Simulation summary

Q: What does ωB97M-V//r2SCAN+rVV10 give for OH/α-cristobalite SiO2(101), single-silanol density 4.9 nm⁻² (coverage 0.61 per nm², intact) (remark: the same calculation in r2SCAN+rVV10 missed its lab check)?
A: The E_ads (negative for stable adsorption) is -0.48 eV.